Computed values

GaAl2P3 (space group P3m1), lead incorporated on the aluminum sublattice (PbAl) (site 2 of 2), 1 in 8 | MS2 (remark: doubtful: the moment doesn't fit the electron count, so bands are partly filled on this k-mesh) | total magnetic moment per cell 0.556 μ_B | highest spin moment of any atom 0.067 μ_B
MoWSeTe3 (space group P3m1), neutral selenium antisite on the tungsten site (SeW), 24-atom cell | rev-vdW-DF2 (remark: doubtful) | total magnetic moment per cell 0.222 μ_B | highest spin moment of any atom 0.106 μ_B
V2AlAuO7 (space group C2), tungsten incorporated on the vanadium sublattice (W_V), 1 in 6 | GGA-PBE | total magnetic moment per cell 0.999 μ_B | highest spin moment of any atom 0.371 μ_B
ordered Si2.5Ge0.5N4 (space group Pm), neutral nitrogen monovacancy (VN) (site 2 of 8), 28-atom cell | GGA-PBEsol | total magnetic moment per cell 1 μ_B | highest spin moment of any atom 0.094 μ_B
zincblende cadmium selenide, neutral cadmium monovacancy (VCd), 32-atom cell | GGA-PBE (remark: doubtful: the moment doesn't fit the electron count, so bands are partly filled on this k-mesh) | total magnetic moment per cell 0.723 μ_B | highest spin moment of any atom 0.047 μ_B
ZnPb2O3 (space group P4mm), thallium incorporated on the lead sublattice (TlPb) (site 1 of 4), 12.5% Tl | rSCAN (remark: doubtful) | total magnetic moment per cell 0.377 μ_B | highest spin moment of any atom 0.037 μ_B
spinel cadmium thioaluminate, arsenic incorporated on the sulfur sublattice (AsS), 6.25% As | DFT-LDA (remark: doubtful) | total magnetic moment per cell 0.333 μ_B | highest spin moment of any atom 0.185 μ_B
Bi2MnTe4, tin incorporated on the bismuth sublattice (SnBi) in a sheet, 25% Sn | r²SCAN (remark: doubtful: the moment doesn't fit the electron count, so bands are partly filled on this k-mesh) | total magnetic moment per cell 9.225 μ_B | highest spin moment of any atom 4.361 μ_B
MgGe2O5 (space group Pc), nitrogen incorporated on the oxygen sublattice (NO) (site 2 of 10), 1 in 20 | PBE+D3 | total magnetic moment per cell 1 μ_B | highest spin moment of any atom 0.808 μ_B
Zn5CdS3Se3 (space group P3m1), phosphorus incorporated on the sulfur sublattice (PS) (site 2 of 3), 1 in 9 | GGA-PBE (remark: doubtful: the moment doesn't fit the electron count, so bands are partly filled on this k-mesh) | total magnetic moment per cell 0.523 μ_B | highest spin moment of any atom 0.112 μ_B
Bi3SbS6, neutral bismuth monovacancy (VBi) (site 3 of 3) in a sheet, 30-atom cell | GGA-PBE (remark: doubtful) | total magnetic moment per cell 0.000 μ_B | highest spin moment of any atom 0.000 μ_B
Sn3TiO8 (space group C222), neutral fluorine interstitial (F_i), 36-atom cell | GGA-PBE | total magnetic moment per cell 1 μ_B | highest spin moment of any atom 0.574 μ_B
NbTaO5 (space group P2_1/m), neutral tantalum monovacancy (VTa), 28-atom cell | GGA-PBE (remark: doubtful: the moment doesn't fit the electron count, so bands are partly filled on this k-mesh) | total magnetic moment per cell 2.875 μ_B | highest spin moment of any atom 0.583 μ_B
HfSSe (space group P-3m1), phosphorus incorporated on the sulfur sublattice (PS), 12.5% P | DFT-LDA (remark: doubtful) | total magnetic moment per cell 0.000 μ_B | highest spin moment of any atom 0.000 μ_B
SnTiS3Se (space group P3m1), neutral titanium antisite on the tin site (TiSn) (next to 6 S), 36-atom cell | r2SCAN+D3(BJ)-ATM | total magnetic moment per cell 0.087 μ_B | highest spin moment of any atom 0.051 μ_B
Zn2Pb4SeTe5 (space group Pm), phosphorus incorporated on the tellurium sublattice (PTe) (site 4 of 5), 20% P | r²SCAN (remark: doubtful) | total magnetic moment per cell 0.323 μ_B | highest spin moment of any atom 0.067 μ_B
beta-cristobalite silica (space group I-42d), fluorine incorporated on the oxygen sublattice (FO), 1 in 16 | LAK | total magnetic moment per cell 1 μ_B | highest spin moment of any atom 0.162 μ_B
ordered Bi2Se1.5Te1.5 (space group Cm), germanium incorporated on the bismuth sublattice (GeBi) (site 3 of 4), 1 in 12 | DFT-LDA (remark: doubtful: the moment doesn't fit the electron count, so bands are partly filled on this k-mesh) | total magnetic moment per cell 0.526 μ_B | highest spin moment of any atom 0.079 μ_B
Al6C3N2 (space group R-3m), neutral carbon monovacancy (VC) (4-fold site), 33-atom cell | GGA-PBE (remark: doubtful) | total magnetic moment per cell 0.367 μ_B | highest spin moment of any atom 0.034 μ_B
Ga3P2As (space group P-4m2), neutral arsenic monovacancy (VAs), 24-atom cell | GGA-PBEsol (remark: doubtful) | total magnetic moment per cell 0.335 μ_B | highest spin moment of any atom 0.034 μ_B
AlGa2N3 (space group P3m1), neutral gallium monovacancy (VGa) (site 3 of 4), 36-atom cell | GGA-PBE (remark: doubtful: the moment doesn't fit the electron count, so bands are partly filled on this k-mesh) | total magnetic moment per cell 2.201 μ_B | highest spin moment of any atom 0.512 μ_B
AlInSc2O6 (space group R3), cadmium incorporated on the aluminum sublattice (CdAl), 1 in 4 | GGA-PBEsol | total magnetic moment per cell 1 μ_B | highest spin moment of any atom 0.118 μ_B
3C-SiC (space group F-43m), As substituting for C, 1 in 27 | GGA-PBEsol (remark: doubtful) | total magnetic moment per cell 0.234 μ_B | highest spin moment of any atom 0.002 μ_B
NaLiNb2O6 (space group R3), N substituting for O (4-fold site), 1 in 24 | r2SCAN+D3(BJ) | total magnetic moment per cell 1 μ_B | highest spin moment of any atom 0.615 μ_B
Al2GaInO6 (space group R3), zinc incorporated on the aluminum sublattice (ZnAl) (site 2 of 2), 1 in 8 | GGA-PBE | total magnetic moment per cell 1 μ_B | highest spin moment of any atom 0.109 μ_B
ordered W0.25Mo0.75S2 (space group Pmm2), neutral molybdenum monovacancy (VMo) (site 2 of 3), 24-atom cell | DFT-LDA (remark: doubtful) | total magnetic moment per cell 0.456 μ_B | highest spin moment of any atom 0.143 μ_B
magnesium germanium nitride (space group P3m1), bismuth incorporated on the germanium sublattice (BiGe), under -0.5% of biaxial strain in the (0001) plane (on the ordered crystal's own axes), 1 in 9 | GGA-PBE (remark: doubtful: the moment doesn't fit the electron count, so bands are partly filled on this k-mesh) | total magnetic moment per cell 0.794 μ_B | highest spin moment of any atom 0.131 μ_B
In3As2Sb (space group P1), neutral In vacancy (site 5 of 6), 24-atom cell | BLYP (remark: doubtful) | total magnetic moment per cell 0.001 μ_B | highest spin moment of any atom 0.000 μ_B
LaYAl2O6 (space group R32), neutral Y vacancy, 40-atom cell | GGA-PBE | total magnetic moment per cell 2.997 μ_B | highest spin moment of any atom 0.268 μ_B
GeSi5 (space group P2/m), N substituting for Ge, 1 in 4 | GGA-PBEsol (remark: doubtful) | total magnetic moment per cell 0.102 μ_B | highest spin moment of any atom 0.024 μ_B
TiVO3 (space group R3c), neutral O interstitial, 40-atom cell | DFT-LDA (remark: doubtful) | total magnetic moment per cell 0.120 μ_B | highest spin moment of any atom 1.098 μ_B
Fe3Co3Si2 (space group R3m), As substituting for Si (next to 5 Co and 3 Fe), 25% As | GGA-PBEsol | total magnetic moment per cell 21.3 μ_B | highest spin moment of any atom 2.697 μ_B